## Cu11 La1 Ni1 [#2], neutral H interstitial (H(i)), relative to the pure elements, supercell of 26 atoms
DFT-PBEsol results
E_form: -0.09 eV

## Ni3S4 [Fd-3m], Fe substituting for Ni (4-fold site), 8.33% Fe
DFT-r2SCAN results
a-axis lattice constant: 9.368 angstrom
average distance from the impurity site to the 4 nearest atoms: 2.100 angstrom
relative change in volume per atom: -0.581 %

## Al2 La1 O6 Sc1 [#44]
SevenNet-l3i5 (machine-learned potential) results
volume: 10.5 Å³ per atom

## CaMg2LaAg4 [R-3m], neutral Mg-on-La antisite, 32-atom cell, from the pure elements
DFT-r2SCAN results
E_form: 0.71 eV

## Ge1 Se4 Sr3 [#31]
DFT-HSE06 results
a-axis lattice constant: 12.34 angstrom
length of lattice vector b: 6.227 angstrom
c-axis lattice parameter: 6.227 angstrom

## C1 Hf1 N3 Zr3 [#99], neutral vacancy on the Zr sublattice (V(Zr)) (next to 4 C and 2 N), 32-site supercell
DFT-r2SCAN results
mean radial displacement of the defect's first coordination shell (positive outward): 0.075 angstrom
displacement d_max of the most displaced host atom: 0.160 angstrom

## L10 FeNi (110) surface, film 5.2 angstroms in thickness
SevenNet-0 (machine-learned potential) results
E_surf: 2.12 J/m2

## Ge1 Ni3 S2 Se2 [#5]
DFT-HSE06 results
DOS within ~0.4 eV of EF: 0.553 states/eV per atom